Formula & Symmetry & System & Theory & Remark & Electron effective mass [m₀] \\
\hline
SnHfO$_{4}$ & P$\bar{4}$m2 & at 12 GPa & r²SCAN & - & 0.33 \\
Cd$_{2}$SSe & P3m1 & [11$\bar{2}$0], [1$\bar{1}$00] shear strain component = +1.12% & LDA & - & 0.07 \\
calcium squarate (CaC$_{4}$O$_{4}$) & I4$_{1}$/amd & uniaxial strain ε = +0.8% along [100] & r²SCAN & - & 2.10 \\
NaSb$_{3}$O$_{4}$Br$_{2}$ & Amm2 & - & HSE06 & - & 0.55 \\
LaGeNbO$_{6}$ & P$\bar{3}$1c & - & r²SCAN & - & 1.21 \\
Al$_{4}$GaN$_{5}$ & Imm2 & - & PBEsol & doubtful & 0.37 \\
SnSSe & Pm & - & r2SCAN+D3(BJ) & doubtful & 0.48 \\
zirconium trisulfide (ZrS$_{3}$) & P2$_{1}$/m & [001], [010] shear strain component = +2.25% & rev-vdW-DF2 & - & 0.77 \\
Rb$_{2}$I$_{3}$BrF$_{2}$ & Cmcm & Amm2-ordered, unlike-pair fraction 50% & PBEsol & - & 0.35 \\
Mg$_{3}$Sr$_{2}$BaO$_{6}$ & C2 & [100], [010] shear strain component = +3% & vdW-DF2 & - & 0.40 \\
kyanite (Al$_{2}$SiO$_{5}$) & - & -1% isotropic strain within the (001) plane & r²SCAN & doubtful: a label or description may not fit the structure that was computed & 0.42 \\
Al$_{2}$In$_{2}$B$_{3}$N$_{7}$ & Imm2 & - & r2SCAN+rVV10 & - & 0.33 \\
TiZr$_{3}$O$_{8}$ & P$\bar{4}$3m & at 2.5 GPa & r2SCAN+rVV10 & doubtful & 2.01 \\
C$_{22}$H$_{12}$Se$_{4}$ & P$\bar{1}$ & - & r2SCAN+D3(BJ) & - & 1.97 \\
LuCoGaO4 & Cm & at 6 GPa & HSE06 & - & 0.39 \\
C$_{12}$H$_{16}$Cl$_{4}$N$_{2}$O$_{6}$Pt & P$\bar{1}$ & at 4 GPa & HSE06+D3(BJ) & - & 1.64 \\